Calculated properties

[HSE12s] SnGeSSe3 (P21/m), two-dimensional structure, 1-layer slab (remark: doubtful: differences from other cells or methods may come from unequal k-meshes, smearings or other settings): calculated band gap = 1.02 eV
[r2SCAN] WNbTa2C4 (P4mm), (110) surface, 8.8 Å thick layer: calculated band gap = 0.00 eV
[HSE06] Ba5Sr4Mg (P4/mmm), (101) surface, 12.9 Å film: calculated band gap = 0.00 eV
[HSE06] BiSc3Se4TeS (Cm): calculated band gap = 1.92 eV